At the GGA-PBEsol level, TiMoNiRu5 in Pmm2 shows a volume of 13.5 Å³ per atom.